Simulation summary

| crystal | symmetry | method | theoretical lowest direct bandgap [eV] |
|---|---|---|---|
| Pb15WS48 | P1 | hybrid DFT (HSE06) | 1.12 |